DFT results

DFT (PBEsol) gives rhombohedral C2TaTi [R-3m] a density of states within about 0.4 eV of the Fermi level of 0.280 states/eV per atom.
DFT-LDA gives CuAl6 [I4/mmm] a density of states within about 0.4 eV of the Fermi level of 0.343 states/eV per atom.
DFT (PBEsol) gives Co substituting for Rh in WRh3 [P63/mmc] (1 in 18) a density of states within about 0.4 eV of the Fermi level of 0.713 states/eV per atom and a spin polarisation near the Fermi level of 0.01 %.
r2SCAN meta-GGA predicts that monoclinic O6Ti2U [C2/m] (remark: doubtful) has a density of states within about 0.4 eV of the Fermi level of 0.390 states/eV per atom and a spin polarisation near the Fermi level of 67.79 %.
SCAN+rVV10 predicts that Ag substituting for Ru in Ru3Pt [P63/mmc] (1 in 18) has a density of states within about 0.4 eV of the Fermi level of 1.021 states/eV per atom.
DFT-LDA predicts that MgPtPdAg [Pmmm] has a density of states within about 0.4 eV of the Fermi level of 0.418 states/eV per atom.
BEEF-vdW predicts that neutral Pd on the In site (4-fold site) in orthorhombic Ba2In3Pd4Zn [C222] (30-site supercell) has a density of states within about 0.4 eV of the Fermi level of 0.477 states/eV per atom.
optB88-vdW predicts that Ir-site Pt in tetragonal CaGe2Ir2 [I4/mmm] (substituted fraction x = 1/10) has a density of states within about 0.4 eV of the Fermi level of 0.300 states/eV per atom.
HSE06 hybrid DFT predicts that tetragonal Cr2V3 [I4/mmm] has a density of states within about 0.4 eV of the Fermi level of 0.948 states/eV per atom.
r2SCAN meta-GGA gives Co substituting for Ge in A15 Mo3Ge [Pm-3n] (25% Co) a density of states within about 0.4 eV of the Fermi level of 0.611 states/eV per atom, a spin polarisation near the Fermi level of -21.90 %, a net spin moment of the cell of 1.939 μB and a largest spin moment on one atom of 1.745 μB.
r²SCAN+D3(BJ) predicts that a neutral Ti vacancy defect (site 2 of 2) in hexagonal AsC2PTi4 [P-6m2] (32-site supercell) has a density of states within about 0.4 eV of the Fermi level of 0.467 states/eV per atom.
r2SCAN meta-GGA predicts that trigonal Co2NiSi5V [P3m1] has a density of states within about 0.4 eV of the Fermi level of 0.264 states/eV per atom.